DFT results

r2SCAN run on Ca1 Mg1 Pt4 (F-43m, cubic) finished: density of states at the Fermi level with spin-orbit coupling = 0.83 per eV per atom, cohesive energy per atom with spin-orbit coupling (SOC) = 4.86 eV/atom
r2SCAN run on Cu2 S6 Ta3 (Cmc2_1, orthorhombic) finished: density of states at the Fermi level with spin-orbit coupling = 0.24 per eV per atom, cohesive energy per atom with spin-orbit coupling (SOC) = 5.40 eV/atom
r²SCAN+rVV10 run on Ba1 S8 Ta4 (P-1, triclinic) finished: density of states at the Fermi level with spin-orbit coupling = 0.37 per eV per atom
r²SCAN+rVV10 run on Ac1 Pu1 Se2 (R-3m, rhombohedral) finished: density of states at the Fermi level with spin-orbit coupling = 0.96 per eV per atom
r2SCAN run on Li1 Na1 S4 Sn2 (Fmm2, orthorhombic) finished: density of states at the Fermi level with spin-orbit coupling = 0.14 per eV per atom
r2SCAN run on Au2 Hf1 In2 Pd2 Zr1 (P-4m2, tetragonal) finished: density of states at the Fermi level with spin-orbit coupling = 0.40 per eV per atom
r2SCAN run on Ga1 Ni4 Yb1 (Cmmm, orthorhombic) finished: density of states at the Fermi level with spin-orbit coupling = 1.33 per eV per atom
r2SCAN run on Cu1 Hf1 Mn1 Zr1 (F-43m, cubic) finished: density of states at the Fermi level with spin-orbit coupling = 0.68 per eV per atom, cohesive energy per atom with spin-orbit coupling (SOC) = 4.70 eV/atom
r2SCAN run on Al1 Pd4 Pt4 (I4/mmm, tetragonal) finished: density of states at the Fermi level with spin-orbit coupling = 0.97 per eV per atom
r2SCAN run on Hf1 Mo1 Ti1 Zn1 (P4mm, tetragonal) finished: density of states at the Fermi level with spin-orbit coupling = 0.86 per eV per atom
r2SCAN run on Hg3 Tb1 (P6_3/mmc, hexagonal) finished: density of states at the Fermi level with spin-orbit coupling = 0.50 per eV per atom
r2SCAN run on Au2ZnAl2 (Pmmn) finished: density of states at the Fermi level with spin-orbit coupling = 0.25 per eV per atom